Calculated properties

Calculations on the (100) face of tetragonal TmVO4 [I41/amd] with DFT (r2SCAN) yield a γ_surf of 0.68 J/m^2.
Calculations on the (0001) face of trigonal V2C [P-3m1] with DFT (r2SCAN) yield a γ_surf of 2.96 J/m^2.
With DFT (r2SCAN), we obtain for the (010) face of orthorhombic Li2La2Si3 [Cmcm] a γ_surf of 1.08 J/m^2.
Calculations on the (111) surface of Ca3SnSe4 [P4/mmm] with r2SCAN+rVV10 yield a γ_surf of 0.55 J/m^2.
With r2SCAN+U, we obtain for the (001) face of tetragonal BaMo4O8(PO4)2 [I-42m] a γ_surf of 0.17 J/m^2.
With DFT (r2SCAN), we obtain for the (3-2-12) face of rhombohedral Sr6CdSn(BO3)6 [R-3] a γ_surf of 1.02 J/m^2.
With DFT (r2SCAN), we obtain for the (310) face of zircon-type HfSiO4 a γ_surf of 1.40 J/m^2.
With DFT (r2SCAN), we obtain for the (001) surface of MoNi3 [Pmmn] (no spin) a γ_surf of 2.39 J/m^2.
With DFT (r2SCAN), we obtain for the (110) face of cubic Ga3AlSb4 [P-43m] a γ_surf of 0.59 J/m^2.
Calculations on the (10-17) face of rhombohedral KYO2 [R-3m] with DFT (r2SCAN) yield a γ_surf of 0.76 J/m^2.
With DFT (r2SCAN), we obtain for the (210) face of cubic HfNb2Mo [Fm-3m] a γ_surf of 2.27 J/m^2.
With DFT (r2SCAN), we obtain for the (321) face of cubic Na3SbSe4 a γ_surf of 0.35 J/m^2.